First-principles data

Ca2FeCoB2 (P-4m2)
functional: r²SCAN+rVV10
ρ × λ (worst axis): 48.7 ×10⁻¹⁶ Ω m²

La4BiAsTe2 (P2/m)
functional: r²SCAN+rVV10
ρ × λ (worst axis): 27.1 ×10⁻¹⁶ Ω m²

Mo5NiRh6 (Immm)
functional: r²SCAN
ρ × λ (worst axis): 18.5 ×10⁻¹⁶ Ω m²

SrPd2In2 (Pnma)
functional: r²SCAN
ρ × λ (worst axis): 32.7 ×10⁻¹⁶ Ω m²

Hf2ZrPd4As4 (Pm)
functional: r²SCAN
ρ × λ (worst axis): 299 ×10⁻¹⁶ Ω m²

Sr2PdPt2 (Immm)
functional: r²SCAN
ρ × λ (worst axis): 47.8 ×10⁻¹⁶ Ω m²

Pt2PdSi (Cmcm)
functional: r²SCAN
ρ × λ (worst axis): 13.1 ×10⁻¹⁶ Ω m²

CoSn4 (Ccce)
functional: r²SCAN
ρ × λ (worst axis): 22.4 ×10⁻¹⁶ Ω m²

Ge2IrTe2Se2 (C2/m)
functional: r²SCAN+rVV10
ρ × λ (worst axis): 47.5 ×10⁻¹⁶ Ω m²

MoCrB (Pnma)
functional: r²SCAN
ρ × λ (worst axis): 11.9 ×10⁻¹⁶ Ω m²

Li5Mg7 (C2/m)
functional: r²SCAN
ρ × λ (worst axis): 16.0 ×10⁻¹⁶ Ω m²

InCrTe2 (R-3m)
functional: r²SCAN+rVV10
ρ × λ (worst axis): 43.4 ×10⁻¹⁶ Ω m²